Q: What does hybrid DFT (HSE06) give for a (010)-oriented surface of CdAuKS₂ [#13] (slab thickness = 10.7 Å)?
A: The electron affinity χ is 2.42 eV.

Q: What does rMS-RPBEl give for neutral interstitial Bi in BiSc₆O₁₂ [#148] (simulation box of 38 atoms) (remark: doubtful: the average over energy may be far from the value at the Fermi level itself, and can even change the other way)?
A: The electronic DOS in a window of about ±0.4 eV centered on the Fermi energy is 0.072 states/eV per atom.

Task: estimate the WC result for a neutral Ru vacancy in Sr2RuCoO6 [C2/m] (40-atom cell, from the pure elements) (remark: doubtful: it includes the strain energy of another functional's geometry).
Answer: defect formation energy 3.83 eV

Q: What does PET-OMat-S (machine-learned potential) give for LaPdZn2Si [Imm2]?
A: The min. optical phonon freq. at Γ (imag. as negative) is 61.33 1/cm.

Task: estimate the DFT (PBEsol) result for a neutral Ti-on-Al antisite defect in AlCu₂Ti₃ [#123] (simulation box of 24 atoms).
Answer: electronic DOS in a window of about ±0.4 eV centered on the Fermi energy 1.121 states/eV per atom

Q: What does hybrid DFT (HSE06) give for S at the O position (site 6 of 6) in Hf₃Lu₄O₁₂ [#2] (substituted fraction x = 1/24)?
A: The calculated maximum bandgap in the neighbourhood of the Fermi energy is 5.054 eV and the calculated gap between the highest occupied and lowest unoccupied levels is 5.054 eV.

Q: What does HISS give for a (010)-oriented surface of MgCN₂ [#62] (slab thickness = 8.1 Å)?
A: The ionization energy is 6.55 eV.

Task: estimate the HISS result for In5Al2As7 [I-4m2].
Answer: calculated maximum bandgap in the neighbourhood of the Fermi energy 1.390 eV and calculated gap between the highest occupied and lowest unoccupied levels 1.390 eV